Calculations on PtCa2Ge (P2_1/m, no. 11) with r2SCAN yield a DOS(E_F) of 0.31 per eV per atom.

With r2SCAN+rVV10, we obtain for phosphorus tetroxide (C2/c, no. 15) a 3p-projected electron count per P site in the occupied bands of 1.5, a normalized first moment of the occupied P 3p projected density of states about the VBM of -5.11 eV, a 2p-projected electron count per O site in the occupied bands of 4.9 and a normalized first moment of the occupied O 2p projected density of states about the VBM of -4.20 eV.

Calculations on Sc3VFe8 (R3m) with r2SCAN yield a (ρλ)_max (worst transport axis) of 19.4 ×10⁻¹⁶ Ω m² and a current spin polarization of 45 %.

With r2SCAN, we obtain for Zn2IrY8 (C2/m, no. 12) a saturation magnetisation μ_0M_s of 0.013 T and a spin polarization at the Fermi level of 1 %.